DFT results

Task: estimate the r²SCAN result for the Ta interstitial in beta-Si3N4 (energetically preferred configuration in each charge state) (remark: not checked against measurements).
Answer: donor level (+1/0) above Ev 3.03 eV, dε(+1/0)/dP, referenced to the VBM 2 meV/GPa and ∂(E_CBM − ε(+1/0))/∂P 13 meV/GPa

Q: What does DD-r2SCAN give for Si-site Cd in 4H-SiC (at a hexagonal (h) Si lattice site, total spin moment 1 μB in the -1 charge state and 0 μB in the -2 charge state)?
A: The double acceptor level (-1/-2) above Ev is 1.58 eV and the double acceptor level (-1/-2) below Ec is 1.92 eV.

Task: estimate the G0W0@r2SCAN + r2SCAN+rVV10 relaxation energies result for S-site H in tungstenite (WS2) [#194] (remark: not converged with the cell's size; not checked against measurements).
Answer: donor level (+1/0) above Ev 0.30 eV and acceptor level (0/-1) above Ev 1.05 eV

Task: estimate the DD-r2SCAN result for interstitial N in monoclinic ZrO2 [P21/c] (in its lowest form at each charge) (remark: not checked against measurements).
Answer: transition level (+1/-1) above Ev 2.88 eV, dε(+1/-1)/dP, referenced to the VBM 17 meV/GPa and ∂(E_CBM − ε(+1/-1))/∂P -15 meV/GPa

Task: estimate the HSE06 result for a vacancy of Mo in free-standing monolayer MoSSe (Janus 2H) (remark: such values missed their lab check).
Answer: donor level (+1/0) above Ev 0.15 eV, donor level (+1/0) below Ec 1.95 eV, ε(+1/0) − E_vac -5.91 eV, acceptor level (0/-1) above Ev 1.09 eV, acceptor level (0/-1) below Ec 1.01 eV and ε(0/-1) − E_vac -4.97 eV

Q: What does HSE06 give for Ge-site Mo in tetragonal GeO2 (energetically preferred configuration in each charge state) (remark: not checked against measurements)?
A: The double donor level (+2/+1) above Ev is 0.71 eV, the dε(+2/+1)/dP, referenced to the VBM is -11 meV/GPa and the ∂(E_CBM − ε(+2/+1))/∂P is 63 meV/GPa.

Task: estimate the HSE06 result for the Ta interstitial in m-HfO2 (spin magnetic moments of 1 and 0 μB in charge states +2 and +1, respectively).
Answer: double donor level (+2/+1) above Ev 4.13 eV and double donor level (+2/+1) below Ec 1.59 eV

Task: estimate the r2SCAN with HSE06 band edges + a hydrogenic model with r2SCAN's band mass result for interstitial As in rutile SnO2 [P42/mnm] (remark: a lower state may be missing; the host's gap may be too narrow).
Answer: double donor level (+2/+1) above Ev 2.75 eV, double donor level (+2/+1) below Ec 0.10 eV, donor level (+1/0) above Ev 2.83 eV and donor level (+1/0) below Ec 0.02 eV

Q: What does r2SCAN with HSE06 band edges + a polaron self-interaction correction give for Zn-site K in ZnInGaO4 (zinc indium gallium oxide) [#160] (remark: the host's gap may be too narrow; this method missed its lab check)?
A: The acceptor level (0/-1) above Ev is 1.02 eV and the acceptor level (0/-1) below Ec is 2.01 eV.

Q: What does r²SCAN give for Ga-site W in GaN (gallium nitride) (energetically preferred configuration in each charge state) (remark: not checked against measurements)?
A: The double donor level (+2/+1) above Ev is 1.40 eV, the dε(+2/+1)/dP, referenced to the VBM is -6 meV/GPa and the ∂(E_CBM − ε(+2/+1))/∂P is 42 meV/GPa.

Task: estimate the rev-vdW-DF2 result for Se vacancy filled by CH3 in a freestanding 2H-WSe2 monolayer (remark: the same atoms are lower as another defect; such values missed their lab check).
Answer: donor level (+1/0) above Ev 1.02 eV, donor level (+1/0) below Ec 0.58 eV, ε(+1/0) − E_vac -4.30 eV, acceptor level (0/-1) above Ev 1.38 eV, acceptor level (0/-1) below Ec 0.22 eV and ε(0/-1) − E_vac -3.94 eV

Task: estimate the rev-vdW-DF2 result for the Ge monovacancy in free-standing puckered GeSe monolayer (remark: an unsure charge correction; such values missed their lab check).
Answer: transition level (0/-2) above Ev 0.57 eV, transition level (0/-2) below Ec 0.62 eV and ε(0/-2) − E_vac -4.15 eV

Task: estimate the r²SCAN result for an O vacancy defect next to Y-site Si in cubic Y2O3 (energetically preferred configuration in each charge state) (remark: not checked against measurements).
Answer: triple donor level (+3/+2) above Ev 2.56 eV, dε(+3/+2)/dP, referenced to the VBM -22 meV/GPa and ∂(E_CBM − ε(+3/+2))/∂P 49 meV/GPa

Q: What does r2SCAN with HSE06 band edges give for Sc-site Mo in ScAl7N8 (scandium aluminum nitride) [#8] (ordered alloy) (remark: less sure for a partly filled d or f shell; a charge may not be stable; the host's gap may be too narrow)?
A: The acceptor level (0/-1) above Ev is 4.80 eV, the acceptor level (0/-1) below Ec is 0.55 eV, the double acceptor level (-1/-2) above Ev is 4.98 eV and the double acceptor level (-1/-2) below Ec is 0.37 eV.

Q: What does r2SCAN with HSE06 band edges give for the Cl interstitial in hafnon (HfSiO4) (remark: a lower state may be missing; a charge may not be stable; the host's gap may be too narrow)?
A: The donor level (+1/0) above Ev is 2.61 eV and the donor level (+1/0) below Ec is 4.64 eV.

Q: What does r²SCAN give for a single N-for-O substitution in an amorphous oxide with cation composition In:Ga:Zn = 3:2:1 (O site with bonds of 1.91 Å to Ga, 2.17 and 2.21 Å to In and 2.24 Å to Zn before substitution) (remark: a learned potential made the glass; not checked against measurements, and a related check on crystals missed; one site in one model)?
A: The transition level (+1/-1) above Ev is 0.59 eV.

Task: estimate the r2SCAN+rVV10 + SOC result for Nb on Hf's site beside a vacancy of S in free-standing monolayer 1T-HfS2 (remark: such values missed their lab check).
Answer: double donor level (+2/+1) above Ev 0.68 eV, double donor level (+2/+1) below Ec 0.88 eV, ε(+2/+1) − E_vac -5.96 eV, donor level (+1/0) above Ev 1.13 eV, donor level (+1/0) below Ec 0.43 eV and ε(+1/0) − E_vac -5.51 eV

Q: What does DD-RSH-CAM give for F-site N in rutile MgF2 (remark: the host's gap may be too wide)?
A: The transition level (+3/+1) above Ev is 5.60 eV, the transition level (+3/+1) below Ec is 8.61 eV, the donor level (+1/0) above Ev is 5.66 eV, the donor level (+1/0) below Ec is 8.54 eV, the acceptor level (0/-1) above Ev is 9.83 eV and the acceptor level (0/-1) below Ec is 4.37 eV.

Q: What does HSE06 give for O-site B in alpha-quartz SiO2 [#154] (remark: the host's gap may be too narrow)?
A: The acceptor level (0/-1) above Ev is 5.35 eV, the acceptor level (0/-1) below Ec is 2.47 eV, the double acceptor level (-1/-2) above Ev is 6.24 eV and the double acceptor level (-1/-2) below Ec is 1.59 eV.

Task: estimate the HSE06 result for Ge-site F in GeSi3 [#115] (ordered alloy) (remark: this method missed its lab check).
Answer: donor level (+1/0) above Ev 0.29 eV and donor level (+1/0) below Ec 0.63 eV

Q: What does HSE06 give for a substitutional Cl atom in Ge (remark: an unsure finite-size correction; spin-orbit coupling matters here, and is left out; a charge may not be stable; not converged with the cell's size; this method missed its lab check)?
A: The acceptor level (0/-1) above Ev is 0.43 eV and the acceptor level (0/-1) below Ec is 0.33 eV.

In the lab, Si (Fd-3m) shows a defect level above the valence band of 0.32 eV (for Pt, donor, deep) and a defect level below the conduction band of 0.85 eV (for Pt, donor).
Task: estimate the DD-r2SCAN result for a substitutional Pt atom in Si (spin magnetic moments of 1 and 0 μB in charge states +1 and 0, respectively) (remark: the spin is unsure).
Answer: donor level (+1/0) above Ev 0.36 eV and donor level (+1/0) below Ec 0.79 eV

Task: estimate the DD-RSH-CAM result for Nb-site Cr in zeta-Nb2O5 (remark: less sure for a partly filled d or f shell; a charge may not be stable; this method missed its lab check).
Answer: triple acceptor level (-2/-3) above Ev 4.93 eV and triple acceptor level (-2/-3) below Ec 0.03 eV

Task: estimate the HSE06 result for a single N-for-O substitution in an amorphous oxide with cation composition In:Ga:Zn = 1:3:2 (oxygen position formerly bound to one gallium (1.87 Å) and two indium atoms (2.07, 2.07 Å)) (remark: a learned potential made the glass; not checked against measurements, and a related check on crystals missed; one site in one model).
Answer: transition level (+1/-1) above Ev 1.56 eV